First-principles data

SiO2 (space group P6222) by DFT (LDA) => energy relative to the C2221 structure -4.98 meV/atom